C on the Si site at the coincidence interface between B20 CoSi(001) and Ti-terminated TiN(111), substituting on the most compressed Si site, one solute atom per 1.15 nm², matched at 6:15 surface cells, rotated by 0°, TiN strained by 1.5% and -2.4%
functional: r2SCAN
remark: not checked against measurements; an idealized interface, with no sites tried inside the TiN; may not be fully relaxed; the host has moments that may be an artifact; the interface was relaxed in a higher electronic state
energy of the segregated solute minus that of the solute on a substitutional site in bulk CoSi: -0.77 eV

B substituting for Si at the coincidence interface of B20 CoSi(001) with Ta-terminated WC-type TaN(0001), substituting for Si 1.0 Å from the interface plane, one solute atom per 1.54 nm², matched at 8:21 surface cells, rotated by 0°, TaN strained by -0.5% and -1.5%
functional: r2SCAN
remark: not checked against measurements; an idealized interface, with no sites tried inside the TaN; the host has moments that may be an artifact; the interface was relaxed in a higher electronic state
energy of the segregated solute minus that of the solute on a substitutional site in bulk CoSi: -0.70 eV

Cl on the Si sublattice at the coincidence-site interface of B20 CoSi(001) and O-terminated α-quartz SiO2(0001), one solute atom per 1.54 nm², matched at 8:7 surface cells, rotated by 0°, SiO2 strained by 2.9% and 1.8%
functional: RPBE
remark: not checked against measurements; an idealized interface, with no sites tried inside the SiO2; the partner has distorted; the host has moments that may be an artifact; the interface was relaxed in a higher electronic state; the solute relaxes over 1 Å off that site
lowest segregation energy, referenced to a substitutional site in bulk CoSi (negative values favour segregation): -4.36 eV